Calculated properties

crystal, space group, system, functional, result
ScTaRuFe(110), F-43m, 8.7 Å thick, r2SCAN-L, density of states within about 0.2 eV of the Fermi level 0.783 states/eV per atom
La4Y4SnGe3O2, Amm2, -, PBEsol, formation energy -1.48 eV/atom
PtBiS(001), P213, 6.3 Å thick, PBEsol, surface energy 0.50 J/m2
AgIn2AsSe2(100), I-4m2, 10.7 Å thick, WC, work function 4.71 eV
Zr4TiSn3O16, Pmm2, -, r2SCAN, formation energy -2.94 eV/atom
MgIrGe, P-62m, -, PBEsol, lowest optical phonon at the zone centre (negative if imaginary) 87.36 cm⁻¹
hcp In, P63/mmc, -, LDA, density of states within about 0.4 eV of the Fermi level 0.456 states/eV per atom
TiCoAl(10-10), P-62m, 19.9 Å thick, r2SCAN, surface energy 2.25 J/m2